Calculated properties

At the ωB97M-V//ωB97X-D3(BJ) level, the gas-phase abstraction Pt(CH3)2(cod) + CH3 → Pt(CH2)(CH3)(cod) + CH4 (cod: 1,5-cyclooctadiene) (remark: this method missed its lab check on transition metals' reaction enthalpies) shows a reaction enthalpy at 298 K of -33.8 kJ/mol, a Gibbs energy of reaction at 100 °C and 1 bar of -33.3 kJ/mol, a Gibbs energy of reaction at 200 °C and 1 bar of -33.0 kJ/mol, a Gibbs energy of reaction at 300 °C and 1 bar of -32.7 kJ/mol and a Gibbs energy of reaction at 400 °C and 1 bar of -32.3 kJ/mol.

According to r2SCAN-D4//ωB97X-D3(BJ), the gas-phase formation of TaHF₄ and BH₂F from TaF₅ and BH₃ via ligand exchange (remark: not checked against measurements) has a reaction enthalpy at 298 K of 29.2 kJ/mol.

According to r2SCAN-D4//PBE0-D3(BJ), the gas-phase reaction Rh(MeCp)(cod) + NH3 → Rh(NH2)(cod) + MeCpH (cod: 1,5-cyclooctadiene) (remark: not checked against measurements) has a reaction enthalpy at 298 K of 199.6 kJ/mol.

At the r2SCAN-D4//PBE0-D3(BJ) level, the gas-phase reaction TiCp2Me2 + HF → TiCp2MeF + CH4 (remark: not checked against measurements) shows a reaction enthalpy at 298 K of -210.2 kJ/mol.